DFT results

* Cd-for-Ga substitution in a freestanding monolayer of GaS: dielectric-dependent range-separated hybrid r²SCAN most stable charge state for EF at midgap -1 e, upper limit of the stable charge-state range 1 e, lowest stable charge state -1 e
* substitutional O on the Se site in a freestanding pentagonal PdSe2 monolayer: rev-vdW-DF2 most stable charge state for EF at midgap 0.00 e